Simulation summary

[r2SCAN+rVV10] SiOCH model surface of methylated a-SiO2 (2.8 Si-CH3/nm², 1.4 OH/nm²), reaction O-[C3H9Si]* + Hf(NMe2)4 → O-Hf(NMe2)3* + [C3H9Si]NMe2 (Hf(NMe2)4 = tetrakis(dimethylamido)hafnium) at a full inhibitor layer of (dimethylamino)trimethylsilane (bound by SiMe3(NMe2) + H* → SiC3H9* + C2H7N; 0.7 per nm²), 1.45 nm² cell (remark: not checked against measurements; an unconfirmed saddle; one patch of a glass that a learned potential made; the slab may have a lower form): TS energy relative to separated reactants = 0.51 eV, surface reaction barrier starting from the adsorbed state = 1.37 eV
[rev-vdW-DF2//r2SCAN+rVV10] Cu (111), bare, reaction [C6H5S]* + Ru(EtCp)2 → EtCp* + [C6H5S]Ru(EtCp) (Ru(EtCp)2 = bis(ethylcyclopentadienyl)ruthenium) at a full inhibitor layer of benzenethiol (bound by PhSH → C6H5S* + ½ H2; 5.4 per nm²), 1.48 nm² cell (remark: not checked against measurements; a surface atom is drawn up, over an unknown barrier; an inhibitor lifts off the surface, over an unknown barrier; an unconfirmed saddle): TS energy relative to separated reactants = 2.21 eV, surface reaction barrier starting from the adsorbed state = 2.78 eV
[rev-vdW-DF2//r2SCAN+rVV10] W (110), bare, reaction [C2H6N]* + Hf(OiPr)4 → OiPr* + [C2H6N]Hf(OiPr)3 (Hf(OiPr)4 = tetraisopropoxohafnium) at a full inhibitor layer of bis(dimethylamino)dimethylsilane (bound by SiMe2(NMe2)2 → SiC4H12N* + C2H6N*; 1.3 per nm²), 1.48 nm² cell (remark: not checked against measurements; from a constrained structure, not a true saddle): TS energy relative to separated reactants = 1.41 eV, surface reaction barrier starting from the adsorbed state = 2.23 eV
[rev-vdW-DF2//r2SCAN+rVV10] amorphous Al2O3 with 7.2×10¹⁴ OH/cm², reaction O-H* + SiHCl3 → O-SiCl3* + H2, 1.11 nm² cell (remark: r2SCAN+rVV10 missed its lab check on barriers; a higher saddle may lie on the way; one patch of a glass that a learned potential made; other bonds change too; the slab has a lower form): TS energy relative to separated reactants = -0.20 eV
[optB88-vdW//r2SCAN+rVV10] amorphous Si3N4 with 4.3 NH2 and 4.3 NH per nm², reaction [C5H7O2]* + Mo(MeCp)(CO)2(NO) → [C5H7O2]Mo(MeCp)(CO)(NO)* + CO (Mo(MeCp)(CO)2(NO) = dicarbonyl(methylcyclopentadienyl)(nitrosyl)molybdenum) at a full inhibitor layer of acetylacetone (enol) (bound by Hacac + NH2* → C5H7O2* + NH3; 3.4 per nm²), less one molecule per cell,, 1.16 nm² cell (remark: not checked against measurements; an unconfirmed saddle; its edge-sharing tetrahedra may be unusually reactive; one patch of a glass that a learned potential made; the slab has a lower form): TS energy relative to separated reactants = 0.68 eV, surface reaction barrier starting from the adsorbed state = 1.71 eV
[rev-vdW-DF2//r2SCAN+rVV10] Cu2O(100) with 5.6 bridging OH per 100 Å² (model for the native oxide on copper), reaction O-H* + MoCl5 → O-MoCl4* + HCl at a full inhibitor layer of acetic acid (bound by AcOH + OH* → C2H3O2* + H2O; 5.6 per nm²), less one molecule per cell,, 1.43 nm² cell (remark: not checked against measurements; an unconfirmed saddle): TS energy relative to separated reactants = 0.33 eV, surface reaction barrier starting from the adsorbed state = 1.08 eV, inhibitor-induced shift in transition-state energy (inhibited minus uninhibited surface, each at its best site) = 1.82 eV
[optB88-vdW//r2SCAN+rVV10] amorphous HfO2 with 6.7×10¹⁴ OH/cm², reaction [C6H13S]* + HfCl4 → Cl* + [C6H13S]HfCl3 at a full inhibitor layer of hexanethiol (bound by HexSH + OH* → C6H13S* + H2O; 4.2 per nm²), less one molecule per cell,, 1.19 nm² cell (remark: not checked against measurements; a lower path may exist; from a constrained structure, not a true saddle; one patch of a glass that a learned potential made; the products lie above the transition state; the top may be a constrained point on the way into the layer): TS energy relative to separated reactants = -0.68 eV
[PBE0-D3(BJ) on r2SCAN+rVV10 geometries] organosilica glass (SiCOH) with Si:CH3 = 3:2 (model composition Si27C18O45H54), reaction Si-O + H2S → Si-SH + H-O of one molecule with one Si-O bond, at one 1.63 Å bond picked as typical, with the attacked Si bonded to 3 O and 1 C, and the leaving O to 2 Si at an angle of 148° to the bond (remark: barely checked against measurements; the glass is a bond-switching model; probably about 0.2 eV too low, to judge by coupled cluster on molecules): transition-state energy relative to the gas-phase molecule and pristine glass = 2.01 eV, E_a (from the molecule's lowest state next to the bond) = 2.05 eV
[PBE0-D3(BJ) on r2SCAN+rVV10 geometries] amorphous Ta2O5, reaction Ta-O + NH3 → Ta-NH2 + H-O of one molecule with one Ta-O bond, at one 2.07 Å bond picked as typical, with the attacked Ta bonded to 6 O, and the leaving O to 3 Ta at angles of 106° and 106° to the bond (remark: barely checked against measurements; a learned potential made the glass; other bonds change too; probably about 0.2 eV too low, to judge by coupled cluster on molecules; the search is unsure in glasses with a metal; the attacked bond doesn't fully break; a higher saddle may lie on the way): transition-state energy relative to the gas-phase molecule and pristine glass = 1.67 eV
[r2SCAN on r2SCAN+rVV10 geometries] non-crystalline SiO2 with 1 mol of OH per 6 mol of Si (simulation cell Si36O75H6), reaction Si-O + H2 → Si-H + H-O of one molecule with one Si-O bond, at one 1.62 Å bond picked as typical, with the attacked Si bonded to 4 O, and the leaving O to 2 Si at an angle of 131° to the bond (remark: barely checked against measurements; the glass is a bond-switching model; probably about 0.2 eV too low, to judge by coupled cluster on molecules): transition-state energy relative to the gas-phase molecule and pristine glass = 2.74 eV, E_a (from the molecule's lowest state next to the bond) = 2.21 eV
[HSE06-D3(BJ)//r2SCAN+rVV10] amorphous TiO2 with 4.1×10¹⁴ OH/cm², reaction O-[C6H11]* + MoO2Cl2 → O-MoOCl2(O[C6H11])* at a full inhibitor layer of 3-hexyne (bound by hexyne + H* → C6H11*; 2.7 per nm²), 1.46 nm² cell (remark: not checked against measurements; an unconfirmed saddle; one patch of a glass that a learned potential made): TS energy relative to separated reactants = 0.26 eV, surface reaction barrier starting from the adsorbed state = 1.07 eV
[r2SCAN+rVV10] CaMgSi2O6 with an amorphous structure, reaction Ca-O + H2O → Ca-OH + H-O of one molecule with one Ca-O bond, at one 2.24 Å bond picked for a low transition state, with the attacked Ca bonded to 5 O, and the leaving O to 1 Si, 1 Mg and 1 Ca at angles of 99° and 107° to the bond (remark: barely checked against measurements; a learned potential made the glass; other bonds change too; probably about 0.2 eV too low, to judge by coupled cluster on molecules; the search is unsure in glasses with a metal; the attacked bond doesn't fully break): transition-state energy relative to the gas-phase molecule and pristine glass = -0.56 eV, E_a (from the molecule's lowest state next to the bond) = 0.28 eV